An O atom (bonded to 3 In and 1 Zn; 2.83 Å from the defect) at interstitial H (charge -1; as H on metal; nearest metals Zn at 1.7 Å, In at 1.9 Å, In at 2.3 Å, In at 3.1 Å and In at 3.4 Å) in amorphous In-Zn oxide (In:Zn = 5:1) was studied in r2SCAN (remark: such values missed their lab check; a learned potential made the glass; usually not the lowest form at this charge), where its quadrupole coupling C_Q of ¹⁷O equals -1.68 MHz and its field-gradient asymmetry η equals 0.33.

An O atom (bonded to 2 In and 1 Ga; to 1 In and 2 Ga without the defect; 3.84 Å from the defect) at interstitial H (charge -1; as H on metal; nearest metals In at 1.7 Å, Ga at 2.3 Å, Ga at 2.7 Å, Ga at 2.9 Å and Ga at 3.0 Å) in amorphous InGaO_x (In/Ga = 1/5) was studied in LAK on r²SCAN geometries (remark: such values missed their lab check; a learned potential made the glass; usually not the lowest form at this charge; includes a lasting rearrangement of the glass), where its quadrupole coupling C_Q of ¹⁷O equals 3.80 MHz.

An O atom (bonded to 1 In and 2 Zn; to 2 In and 2 Zn without the defect; 3.48 Å from the defect) at an O vacancy (charge 0; the missing O was bonded to 3 In and 1 Zn; nearest metals In at 1.6 Å, Zn at 1.8 Å, In at 2.0 Å, In at 2.9 Å and In at 3.7 Å) in amorphous InZnO_x (In/Zn = 2/1) was studied in r2SCAN (remark: such values missed their lab check; a learned potential made the glass; includes a lasting rearrangement of the glass), where its quadrupole coupling C_Q of ¹⁷O equals 3.59 MHz and its field-gradient asymmetry η equals 0.64.

Within HSE06 on r²SCAN geometries, an O atom (neighbours Ga at 1.78 Å (which has 4 O), Ga at 1.83 Å (6 O); 3.28 Å from the defect) at an O vacancy holding one H (charge +1; as H on metal; the missing O was bonded to 3 Ga; nearest metals Ga at 1.6 Å, Ga at 1.9 Å, Ga at 3.0 Å, Ga at 3.2 Å and Ga at 3.6 Å) in amorphous GaZnO_x (Ga/Zn = 5/1) (remark: such values missed their lab check; a learned potential made the glass; includes a lasting rearrangement of the glass; the sign means little, as η is near 1) is found to have a quadrupole coupling C_Q of ¹⁷O of -4.46 MHz and a field-gradient asymmetry η of 0.92.